r2SCAN on HSE06 geometries predicts that a complex of a substitutional zinc impurity and a substitutional nitrogen impurity in diamond cubic Si (Fd-3m) (charge 0, spin 1/2, about Cs symmetry, nucleus: Si with 4 Si at 2.35 to 2.36 Å, 3.84 Å from the atom with the most spin, mean of 2 alike) has a net spin on the atom (in its Voronoi cell) of 0.016 electrons.